Simulation summary

The (100) facet of orthorhombic InO$_3$Y (Pnma) (8.7-Å-thick slab) was studied in DFT-PBEsol, where its electron affinity equals 3.98 eV.
The (010) surface of GaAlSSe2 (Cc) (11.5 Å film) was studied in DFT-PBEsol, where its electron affinity equals 3.97 eV.